| Formula | Case | Method | Remark | Result |
|---|---|---|---|---|
| 4H-silicon carbide | pair made of H in an interstitial position and O in an interstitial position (H(i)–O(i)), 4H polytype, charge 0, spin 1/2, about C1 symmetry, nucleus: C with 4 Si at 1.87 to 1.90 Å, 4.48 Å from the atom with the most spin | HSE06 hybrid DFT | this charge is never the stable one | isotropic ¹³C hyperfine coupling a 25.8 MHz; axial ¹³C hyperfine coupling b (A∥ = a + 2b) 1.07 MHz; net spin on the atom (in its Voronoi cell) 0.012 electrons; net s spin on the atom (in its PAW sphere) 0.004 electrons; net p spin on the atom (in its PAW sphere) 0.006 electrons |
| Ru (0001), bare | reaction Hf(NMe2)4 → Hf(NMe2)3* + NMe2* (Hf(NMe2)4 = tetrakis(dimethylamido)hafnium) at a full inhibitor layer of butanal (bound by butanal → C4H7O* + ½ H2; 3.8 per nm²), 10 Pa gas pressure, 1.57 nm² cell | transition-state theory on optB88-vdW//r2SCAN+rVV10 | not checked against measurements; the inhibitors move aside, over an unknown barrier; with estimated vibrations | log10 of the rate constant of the reaction from the adsorbed state in s⁻¹ (250 °C) -14.0 |